When a two-dimensional crystal of HBiSe₂O₆ in Cc, no. 9 (layer count 3) is calculated with rVV10, the energy of cleavage is 0.45 J m⁻².

We ran rVV10 on a two-dimensional crystal of Ga₃In₃S₂Te₄ in Cm, no. 8 (layer count 3) and found that its energy of cleavage is 0.34 J m⁻².

When a sheet of Hf4SnSe9Te in Cm (1 layer) is calculated with r2SCAN+D3(BJ), the energy of cleavage is 0.32 J m⁻².

We ran rVV10 on a two-dimensional crystal of ordered GaSe₀.₂₅S₀.₇₅ in C2/m, no. 12 (layer count 2) and found that its energy of cleavage is 0.32 J m⁻².

We ran r2SCAN+D3(BJ) on a two-dimensional crystal of ordered GaSe₀.₅S₀.₅ in P3̄m1, no. 164 (layer count 2) and found that its energy of cleavage is 0.27 J m⁻².

When a two-dimensional crystal of W₃Ta₂S₈Se₂ in Cm, no. 8 (layer count 2) is calculated with r2SCAN+D3(BJ), the energy of cleavage is 0.48 J m⁻².

When a two-dimensional crystal of SrH₂S₂ in P3̄m1, no. 164 (layer count 4) is calculated with BEEF-vdW, the energy of cleavage is 0.16 J m⁻².

We ran r2SCAN+D3(BJ) on a two-dimensional crystal of WTa₄Se₁₀ in Cm, no. 8 (layer count 2) and found that its energy of cleavage is 0.48 J m⁻².

When a two-dimensional crystal of Sn₂CdI₆ in C2/m, no. 12 (layer count 2) is calculated with rVV10, the energy of cleavage is 0.27 J m⁻².

When a sheet of ZrTiTe4 in C2/m (2 layers) is calculated with r2SCAN+D3(BJ) (remark: doubtful: two programs disagree under rev-vdW-DF2), the energy of cleavage is 0.39 J m⁻².

When a sheet of HfSn2Se6 in P-31m (3 layers) is calculated with HSE06+D3 (remark: doubtful: two programs disagree under rev-vdW-DF2), the energy of cleavage is 0.22 J m⁻².

We ran HSE06+D3 on a two-dimensional crystal of ZrHf₂S₄Te₂ in C2/m, no. 12 (layer count 2) and found that its energy of cleavage is 0.24 J m⁻².